r2SCAN gives RaZnOS (Cmcm, #63) a hydrogenic donor ionization energy E_D of 19.93 meV, a donor Bohr radius of 24.8 angstrom and an effective static dielectric constant seen by a point charge of 14.4.
r2SCAN gives Ca3SnSe4 (I4132, #214) a hydrogenic donor ionization energy E_D of 13.22 meV, a donor Bohr radius of 21.1 angstrom and an effective static dielectric constant seen by a point charge of 25.7.
r2SCAN gives Al4CO4 (Cmc21) a hydrogenic donor ionization energy E_D of 183.05 meV, a donor Bohr radius of 6.8 angstrom and an effective static dielectric constant seen by a point charge of 5.9.
PBEsol predicts that Sr2CaTeO6 (R-3, #148) has a hydrogenic donor ionization energy E_D of 36.34 meV, a donor Bohr radius of 11.5 angstrom and an effective static dielectric constant seen by a point charge of 17.4.
r2SCAN gives LuGaGeO5 (Pbam, #55) a hydrogenic donor ionization energy E_D of 34.89 meV, a donor Bohr radius of 15.1 angstrom and an effective static dielectric constant seen by a point charge of 13.6.
r2SCAN gives Li3Mg2Ga3O8 (R-3m, #166) a hydrogenic donor ionization energy E_D of 40.58 meV, a donor Bohr radius of 12.4 angstrom and an effective static dielectric constant seen by a point charge of 14.0.
r2SCAN gives LiCaH3 (P4/mbm, #127) a hydrogenic donor ionization energy E_D of 14.23 meV, a donor Bohr radius of 20.7 angstrom and an effective static dielectric constant seen by a point charge of 24.6.
r2SCAN gives Ba3Y2O5Se (Pmm2, #25) a hydrogenic donor ionization energy E_D of 6.56 meV, a donor Bohr radius of 22.2 angstrom and an effective static dielectric constant seen by a point charge of 50.0.
r2SCAN predicts that alpha-BiB3O6 (C2) has a hydrogenic donor ionization energy E_D of 267.45 meV, a donor Bohr radius of 3.6 angstrom and an effective static dielectric constant seen by a point charge of 8.1.
r2SCAN predicts that Ba3Zn6Si4TeO20 (C2/m, #12) has a hydrogenic donor ionization energy E_D of 71.86 meV, a donor Bohr radius of 9.0 angstrom and an effective static dielectric constant seen by a point charge of 11.7.
r2SCAN predicts that B1 ZnO has a hydrogenic donor ionization energy E_D of 5.94 meV, a donor Bohr radius of 50.1 angstrom and an effective static dielectric constant seen by a point charge of 24.4.
r2SCAN gives GaO(OH) (Cmc21, #36) a hydrogenic donor ionization energy E_D of 71.52 meV, a donor Bohr radius of 10.9 angstrom and an effective static dielectric constant seen by a point charge of 9.2.
r2SCAN gives ZnSc2O4 (Fd-3m) a hydrogenic donor ionization energy E_D of 36.06 meV, a donor Bohr radius of 12.7 angstrom and an effective static dielectric constant seen by a point charge of 15.5.
r2SCAN predicts that Ca4CdO5 (C2/m, #12) has a hydrogenic donor ionization energy E_D of 40.01 meV, a donor Bohr radius of 12.1 angstrom and an effective static dielectric constant seen by a point charge of 14.6.
r2SCAN gives Y2O2(CO3) (Cm, #8) a hydrogenic donor ionization energy E_D of 168.08 meV, a donor Bohr radius of 3.7 angstrom and an effective static dielectric constant seen by a point charge of 12.7.
r2SCAN predicts that Ga9Al7O24 (Pm) has a hydrogenic donor ionization energy E_D of 62.91 meV, a donor Bohr radius of 11.7 angstrom and an effective static dielectric constant seen by a point charge of 9.7.
r2SCAN gives Li2ZnH4 (Fd-3m, #227) a hydrogenic donor ionization energy E_D of 46.92 meV, a donor Bohr radius of 15.1 angstrom and an effective static dielectric constant seen by a point charge of 10.2.
r2SCAN gives RaZnOSe (Cmcm) a hydrogenic donor ionization energy E_D of 13.06 meV, a donor Bohr radius of 33.6 angstrom and an effective static dielectric constant seen by a point charge of 16.2.
r2SCAN gives Ba5Cd4Zn6O15 (C2/m, #12) a hydrogenic donor ionization energy E_D of 2.47 meV, a donor Bohr radius of 62.7 angstrom and an effective static dielectric constant seen by a point charge of 49.2.
r2SCAN predicts that ZrSn2O6 (Pbcn, #60) has a hydrogenic donor ionization energy E_D of 27.27 meV, a donor Bohr radius of 16.4 angstrom and an effective static dielectric constant seen by a point charge of 15.9.
r2SCAN+rVV10 gives BiCdO2Cl (P21/m, #11) a hydrogenic donor ionization energy E_D of 70.05 meV, a donor Bohr radius of 7.6 angstrom and an effective static dielectric constant seen by a point charge of 14.0.
r2SCAN predicts that NaGe2N3 (Cmc21) has a hydrogenic donor ionization energy E_D of 52.57 meV, a donor Bohr radius of 15.0 angstrom and an effective static dielectric constant seen by a point charge of 9.1.
r2SCAN predicts that scheelite-type ZrGeO4 has a hydrogenic donor ionization energy E_D of 118.92 meV, a donor Bohr radius of 3.6 angstrom and an effective static dielectric constant seen by a point charge of 17.1.
r2SCAN predicts that CsMgH3 (R-3m) has a hydrogenic donor ionization energy E_D of 108.60 meV, a donor Bohr radius of 8.4 angstrom and an effective static dielectric constant seen by a point charge of 7.9.